At the DFT-HSE06 level, ordered In₀.₄Al₀.₆P₀.₄Sb₀.₆ (space group R3m, #160) shows an E_f of -0.30 eV atom⁻¹.